Simulation summary

compound  case  method  remark  result
a-InGaZnO4 model prepared by cooling at 270 K/ps  Ga atom (with a share of the trapped electrons; neighbours O at 1.91, 1.92 and 1.95 Å; nearest metal Ga at 2.54 Å; 4.11 Å from the defect) at an O vacancy holding one H (charge -1; as H on metal; the missing O was bonded to 1 In, 1 Ga and 2 Zn; nearest metals Ga at 1.9 Å, In at 2.2 Å, Zn at 2.2 Å, Zn at 2.7 Å and Zn at 3.6 Å)  LAK on r2SCAN geometries  such values missed their lab check; a learned potential made the glass; it may ionize in a larger cell; metals trap two of the electrons, and in HSE06 such forms are almost never as stable as charge +1  ⁷¹Ga C_Q -24.5 MHz; EFG asymmetry parameter η 0.24
amorphous Ga-Zn oxide (Ga:Zn = 1:1)  Ga atom (bonded to 4 O; 3.99 Å from the defect) at interstitial H (charge +1; as a hydroxyl; nearest metals Ga at 2.4 Å, Ga at 2.4 Å, Ga at 2.9 Å, Ga at 3.1 Å and Ga at 3.7 Å)  HSE06 on r2SCAN geometries  such values missed their lab check; a learned potential made the glass  ⁷¹Ga C_Q 15.3 MHz
amorphous mixed oxide of indium, gallium and zinc in the atomic proportions 1:2:1  Ga atom (bonded to 5 O; 3.98 Å from the defect) at an O vacancy (charge +2; the missing O was bonded to 3 Ga; nearest metals Ga at 2.0 Å, Ga at 2.1 Å, Ga at 2.2 Å, Zn at 2.7 Å and Zn at 3.1 Å)  HSE06 on r2SCAN geometries  such values missed their lab check; a learned potential made the glass; the sign means little, as η is near 1  ⁷¹Ga C_Q 19.8 MHz
amorphous Ga-Zn oxide (Ga:Zn = 2:1)  Ga atom (bonded to 5 O; 3.70 Å from the defect) at interstitial H (charge -1; as H on metal; nearest metals Zn at 1.6 Å, Zn at 1.7 Å, Zn at 2.4 Å, Zn at 2.8 Å and Ga at 3.5 Å)  HSE06 on r2SCAN geometries  such values missed their lab check; a learned potential made the glass; usually not the lowest form at this charge; includes a lasting rearrangement of the glass  ⁷¹Ga C_Q -13.8 MHz